When hexagonal Ac₃NS₃ (space group P6₃/m, hexagonal) is calculated with r²SCAN, the volume is 31.4 Å³/atom.
When cubic MgI₂ (space group Pa-3, cubic) is calculated with r²SCAN+rVV10, the calculated band gap is 2.47 eV.
When LaRhGe (space group P4/nmm) is calculated with PBE, the volume is 22.2 Å³/atom.
When KRh(CN)2 (space group Amm2) is calculated with PBEsol, the magnetic moment is 0.00 μB/atom.